Calculated properties

Mg3Cu2 in P-3m1 was studied in r2SCAN, where its Re(ε) at 633 nm equals -14 and its imaginary part of the dielectric function at 633 nm equals 14. Within r2SCAN, FeAl in Imma is found to have a Re(ε) at 633 nm of 2.8 and an imaginary part of the dielectric function at 633 nm of 15. Ru2Si in C2/m was studied in r2SCAN, where its Re(ε) at 633 nm equals 11 and its imaginary part of the dielectric function at 633 nm equals 31. Ti6TaIn in R-3m was studied in r2SCAN, where its Re(ε) at 633 nm equals 2.3 and its imaginary part of the dielectric function at 633 nm equals 19.